Calculated properties

| Formula | Space group | Case | Theory | Result |
|---|---|---|---|---|
| Cd3S2Se | Cm | P substituting for Se (site 1 of 2), 1 in 6 | PET-MAD-S 1.6 (machine-learned potential) | substitution energy 1.99 eV |
| Mo4Se7S | R3m, rhombohedral | - | r²SCAN+D3(BJ) | lattice constant a 6.575 Å; lattice constant c 19.37 Å; density 6.654 g/cm³; mean distance to the nearest neighbour 2.483 Å; mean spacing of the layers 6.457 Å |